Relaxed structures from a DFT study of the reaction MoO2F2* → MoO2F* + F* on Mo(110) precovered with 7.1 CH3 per nm²

They can include metastable forms and reference structures, such as a clean host or a free molecule. Learned potentials proposed many of the starting structures, and made any amorphous part.

A slab (C8H24Mo64), relaxed in rev-vdW-DF2 with the first 32 atoms held:
96
Lattice="10.9074 0 0 -3.6358 10.2836 0 0 0 22.5" pbc="T T F"
Mo 0 0 6
Mo 2.727 0 6
Mo 5.454 0 6
Mo 8.181 0 6
Mo -0.909 2.571 6
Mo 1.818 2.571 6
Mo 4.545 2.571 6
Mo 7.272 2.571 6
Mo -1.818 5.142 6
Mo 0.909 5.142 6
Mo 3.636 5.142 6
Mo 6.363 5.142 6
Mo -2.727 7.713 6
Mo 0 7.713 6
Mo 2.727 7.713 6
Mo 5.454 7.713 6
Mo 0.909 1.285 8.226
Mo 3.636 1.285 8.226
Mo 6.363 1.285 8.226
Mo 9.089 1.285 8.226
Mo 0 3.856 8.226
Mo 2.727 3.856 8.226
Mo 5.454 3.856 8.226
Mo 8.181 3.856 8.226
Mo -0.909 6.427 8.226
Mo 1.818 6.427 8.226
Mo 4.545 6.427 8.226
Mo 7.272 6.427 8.226
Mo -1.818 8.998 8.226
Mo 0.909 8.998 8.226
Mo 3.636 8.998 8.226
Mo 6.363 8.998 8.226
Mo 0.013 0.011 10.444
Mo 8.166 0.002 10.436
Mo 3.636 5.14 10.43
Mo 6.353 5.127 10.447
Mo -2.714 7.712 10.445
Mo 5.46 7.703 10.435
Mo 2.716 0.031 10.485
Mo 5.44 0.016 10.46
Mo -0.901 2.55 10.466
Mo 1.833 2.56 10.478
Mo 4.534 2.561 10.495
Mo 7.275 2.575 10.46
Mo -1.797 5.143 10.468
Mo 0.905 5.135 10.475
Mo 0.001 7.73 10.479
Mo 2.72 7.705 10.465
Mo 6.31 8.975 12.529
Mo 6.353 1.186 12.607
Mo 9.064 1.322 12.617
Mo -0.043 3.906 12.598
Mo 2.744 3.854 12.632
Mo 5.465 3.962 12.635
Mo 1.87 6.452 12.614
Mo 4.609 6.468 12.621
Mo 7.338 6.45 12.58
Mo -1.864 8.946 12.618
Mo 3.647 9.003 12.586
Mo 3.676 1.294 12.749
Mo 8.1 3.796 12.657
Mo -0.957 6.36 12.729
Mo 0.883 8.916 12.652
Mo 0.86 1.27 12.775
C 2.441 2.297 14.425
C -2.235 7.386 14.409
C 4.862 8.192 14.354
C 5.159 1.029 14.605
C 10.282 1.17 14.626
C 6.872 4.011 14.589
C -0.528 4.887 14.623
C 1.462 7.799 14.587
H -2.262 8.508 14.635
H 6.269 0.799 14.681
H 9.153 0.995 14.661
H 1.405 2.015 14.732
H 2.477 3.417 14.664
H 4.835 7.127 14.733
H 7.618 7.053 14.657
H 5.884 8.569 14.65
H 5.758 3.921 14.767
H 0.175 4.027 14.786
H 1.862 6.752 14.751
H 4.175 8.749 15.023
H 4.709 0.162 15.116
H 7.295 3.144 15.131
H 7.141 4.935 15.124
H 0.511 7.828 15.148
H 2.186 8.427 15.128
H 10.673 0.285 15.157
H 3.059 1.859 15.222
H 5.013 1.917 15.238
H -1.456 4.644 15.162
H -0.016 5.702 15.154
H -1.638 6.984 15.241
H -0.5 2.048 15.281
